Computed values

Crystal	Case	Functional	Remark	¹⁷O principal hyperfine coupling constant (smallest in magnitude) [MHz]	¹⁷O principal hyperfine coupling constant (middle by magnitude) [MHz]	Largest-magnitude principal value of the ¹⁷O hyperfine tensor [MHz]	A_iso^core(¹⁷O) [MHz]
baddeleyite-type hafnium oxide	Te at the O position (Te_{O}), charge +1, spin 1/2, on the O site with 3 Hf at a mean 2.08 Å, about C1 symmetry, nucleus: O with 3 Hf at 2.04 to 2.29 Å, 2.63 Å from the atom with the most spin	HSE	this charge is never the stable one	-7.41	-7.70	-57.2	14.0
theta-alumina	F–Hf defect pair (F_{O}–Hf_{Al}), charge -1, spin 1/2, on the O site with 3 Al at a mean 1.83 Å and the Al site with 6 O at a mean 1.93 Å, about C1 symmetry, nucleus: O with 3 Al at 1.76 to 1.81 Å, 3.26 Å from the atom with the most spin	HSE	-	-37.3	-37.9	-57.9	4.47